{"formula": "orthorhombic titanyl sulfate", "sg": "Pnma", "case": "electron transport", "xc": "r²SCAN + spin-orbit coupling", "absolute Seebeck coefficient S(T = 300 K) at doping level N = 1e+18 cm⁻³ [μV K⁻¹]": -693, "absolute Seebeck coefficient S(T = 300 K) at doping level N = 1e+19 cm⁻³ [μV K⁻¹]": -494, "absolute Seebeck coefficient S(T = 300 K) at doping level N = 1e+20 cm⁻³ [μV K⁻¹]": -297, "absolute Seebeck coefficient S(T = 300 K) at doping level N = 1e+21 cm⁻³ [μV K⁻¹]": -93}
{"formula": "orthorhombic Ag2 Ge1 S2 Te1", "sg": "Imm2", "case": "holes in the valence band", "xc": "HSE06 + spin-orbit coupling", "absolute Seebeck coefficient S(T = 300 K) at doping level N = 1e+18 cm⁻³ [μV K⁻¹]": 426, "absolute Seebeck coefficient S(T = 300 K) at doping level N = 1e+19 cm⁻³ [μV K⁻¹]": 234, "absolute Seebeck coefficient S(T = 300 K) at doping level N = 1e+20 cm⁻³ [μV K⁻¹]": 92, "absolute Seebeck coefficient S(T = 300 K) at doping level N = 1e+21 cm⁻³ [μV K⁻¹]": 30}
{"formula": "orthorhombic indium(I) tetrafluoroborate", "sg": "Pnma", "case": "holes in the valence band", "xc": "HSE06 + spin-orbit coupling", "remark": "The holes are so heavy that they may hop rather than move in bands, which the calculation assumes", "absolute Seebeck coefficient S(T = 300 K) at doping level N = 1e+18 cm⁻³ [μV K⁻¹]": 816, "absolute Seebeck coefficient S(T = 300 K) at doping level N = 1e+19 cm⁻³ [μV K⁻¹]": 618, "absolute Seebeck coefficient S(T = 300 K) at doping level N = 1e+20 cm⁻³ [μV K⁻¹]": 420, "absolute Seebeck coefficient S(T = 300 K) at doping level N = 1e+21 cm⁻³ [μV K⁻¹]": 223}
{"formula": "monoclinic Ag1 Al1 S1 Se1", "sg": "Cc", "case": "holes in the valence band", "xc": "HSE06 + spin-orbit coupling", "absolute Seebeck coefficient S(T = 300 K) at doping level N = 1e+18 cm⁻³ [μV K⁻¹]": 614, "absolute Seebeck coefficient S(T = 300 K) at doping level N = 1e+19 cm⁻³ [μV K⁻¹]": 419, "absolute Seebeck coefficient S(T = 300 K) at doping level N = 1e+20 cm⁻³ [μV K⁻¹]": 249, "absolute Seebeck coefficient S(T = 300 K) at doping level N = 1e+21 cm⁻³ [μV K⁻¹]": 121}
{"formula": "SiP", "sg": "R-3m", "case": "holes", "xc": "r²SCAN + spin-orbit coupling", "remark": "The undoped crystal's own electrons and holes change the coefficient by 10 μV/K or more up to 10¹⁸ per cm³ at 600 K and up to 10¹⁹ at 900 K, and the second set's often at heavier doping and lower temperature too. Those values hang on the gap, and on giving electrons and holes the same relaxation time. r2SCAN usually makes a gap too narrow. HSE06 gives these bands a gap of 1.09 eV", "absolute Seebeck coefficient S(T = 300 K) at doping level N = 1e+18 cm⁻³ [μV K⁻¹]": 449, "absolute Seebeck coefficient S(T = 300 K) at doping level N = 1e+19 cm⁻³ [μV K⁻¹]": 253, "absolute Seebeck coefficient S(T = 300 K) at doping level N = 1e+20 cm⁻³ [μV K⁻¹]": 86}
{"formula": "wolframite-type InVO4", "sg": "P2/c", "case": "holes", "xc": "r²SCAN + spin-orbit coupling", "absolute Seebeck coefficient S(T = 300 K) at doping level N = 1e+18 cm⁻³ [μV K⁻¹]": 615, "absolute Seebeck coefficient S(T = 300 K) at doping level N = 1e+19 cm⁻³ [μV K⁻¹]": 418, "absolute Seebeck coefficient S(T = 300 K) at doping level N = 1e+20 cm⁻³ [μV K⁻¹]": 237, "absolute Seebeck coefficient S(T = 300 K) at doping level N = 1e+21 cm⁻³ [μV K⁻¹]": 105}
{"formula": "rhombohedral Ca1 F6 Ge1", "sg": "R-3", "case": "electron transport", "xc": "r²SCAN + spin-orbit coupling", "absolute Seebeck coefficient S(T = 300 K) at doping level N = 1e+18 cm⁻³ [μV K⁻¹]": -444, "absolute Seebeck coefficient S(T = 300 K) at doping level N = 1e+19 cm⁻³ [μV K⁻¹]": -250, "absolute Seebeck coefficient S(T = 300 K) at doping level N = 1e+20 cm⁻³ [μV K⁻¹]": -90, "absolute Seebeck coefficient S(T = 300 K) at doping level N = 1e+21 cm⁻³ [μV K⁻¹]": -21}
{"formula": "monoclinic O8 Sr1 Ti1 V2", "sg": "C2/m", "case": "holes in the valence band", "xc": "r²SCAN + spin-orbit coupling", "absolute Seebeck coefficient S(T = 300 K) at doping level N = 1e+18 cm⁻³ [μV K⁻¹]": 636, "absolute Seebeck coefficient S(T = 300 K) at doping level N = 1e+19 cm⁻³ [μV K⁻¹]": 438, "absolute Seebeck coefficient S(T = 300 K) at doping level N = 1e+20 cm⁻³ [μV K⁻¹]": 244, "absolute Seebeck coefficient S(T = 300 K) at doping level N = 1e+21 cm⁻³ [μV K⁻¹]": 83}